{"formula": "the reaction SiBr2I* → SiBrI* + Br* on Si-terminated ZrSi2(021) (axes c < a < b)", "xc": "rev-vdW-DF2", "remark": "the saddle is mainly another motion than the bond's breaking", "Si-Br bond length in the transition state (breaking bond) [angstrom]": 2.34, "magnitude of the TS imaginary frequency with the slab atoms held fixed [cm-1]": 10, "transition-state net Bader charge of the adsorbate [e]": -0.50, "change in forward activation energy on including zero-point energy [eV]": 0.00}